Computed values

Within LDA, Dion–Jacobson layered perovskite CsSr2Nb3O10 (remark: doubtful: it includes the strain energy of another functional's geometry) is found to have an enthalpy of formation of -3.2 eV atom⁻¹.
Within vdW-DF2, InAlS3 [No. 160] is found to have an enthalpy of formation of -1.0 eV atom⁻¹.
NaCl2 [No. 139] was studied in mBEEF, where its enthalpy of formation equals -1.4 eV atom⁻¹.
Within SCAN+rVV10, Au2ZnGeTe4 [No. 82] is found to have an enthalpy of formation of -0.1 eV atom⁻¹.
SrCaAuAg [No. 38] was studied in PET-OMAD-S (machine-learned potential), where its enthalpy of formation equals -0.5 eV atom⁻¹.
Within r2SCAN, Sn2TaSe4Te2 [No. 12] is found to have an enthalpy of formation of -0.4 eV atom⁻¹.
Within LDA, In6P4AsSb [No. 156] (remark: doubtful: it includes the strain energy of another functional's geometry) is found to have an enthalpy of formation of -0.2 eV atom⁻¹.
Within PET-MAD-S 1.6 (machine-learned potential), HfCu2 [No. 191] is found to have an enthalpy of formation of -0.1 eV atom⁻¹.